Calculations on FeB-type YNi with r2SCAN yield a density of states within about 0.4 eV of the Fermi level of 0.702 states/eV per atom.